Computed values

compound; symmetry; case; method; remark; mean electron mass [m_e]
Hf2Ba2N3Cl3; P-4m2; -; PBE; doubtful: the gap is so narrow that the bands may be inverted; 0.46
GaCu2ScO4; P-3m1; -; mBJ; -; 0.58
Cs4HFCl2; Cmmm; -; PBE; doubtful; 0.91
SnZrMg4O8; P2/m; under biaxial strain of +4.5% in the (001) plane, other dimensions fixed; LAK; -; 0.40
Hf2ZrBa3O9; P4/mmm; -; r2SCAN; -; 0.54
Pb3Si3N8; R3; using the Ge3Si3N8 cell parameters; vdW-DF-cx; -; 0.19
TiAl2SrO6; I-42m; -; r2SCAN; -; 1.40
GeTiO4; P-421m; using the GeSiO4 cell parameters; PBEsol; -; 1.16
LiLaSb2O7; I-4m2; -; PBEsol; doubtful: the gap is so narrow that the bands may be inverted; 0.22
aluminum niobate; I-4m2; -; PBE; doubtful; 0.55
AlYLa2O6; P-6m2; -; PBE; -; 0.45
B2PN; P-4m2; under biaxial strain of -2.4% in the (001) plane, other dimensions fixed; GFN1-xTB (tight binding); doubtful; 0.60
MoSeTe; P-3m1; biaxial ε∥ = +2.4%, (0001) plane; LDA; doubtful; 0.65
Al4InP2As3; R3m; uniaxial [0001] strain of +2%; PBEsol; -; 0.33
AlGa2P3; I-4m2; using the Ga2AlAs3 cell parameters; PBEsol; -; 0.09
GaAlN2; Pmn21; -1.5% biaxial strain in the (100) plane; PW91; -; 0.27
GaInSSe; R3m; -; LDA; -; 0.11
Bi3AgNa2S6; C2/m; biaxial ε∥ = -0.5%, (001) plane; r2SCAN; -; 0.26
AlInN2; P3m1; uniaxial [0001] strain of -1.5%; PBEsol; -; 0.14
MnNaAs; P4/nmm; under biaxial strain of +2.4% in the (110) plane, other dimensions fixed; PBE; doubtful; 1.76
In6P5As; Cm; uniaxial [001] strain of +1%; PBEsol; -; 0.03
AlB4N5; R3m; under biaxial strain of +2% in the (10-10) plane, other dimensions fixed; PBE; doubtful; 0.53
AlB2N3; Cmc21; at 8 GPa; GLLB-SC; -; 0.88
Hf2Si3C5; R3m; -; PBEsol; -; 0.68